| formula | symmetry | functional | remark | enthalpy of mixing ΔH_mix from the P4/mmm end members CaCuO2 and CaCdO2 [meV atom⁻¹] |
|---|---|---|---|---|
| CuCd3Ca4O8 | I4/mmm | DFT (r2SCAN) | doubtful: the cell and its end members may not have kept one structure | 15.23 |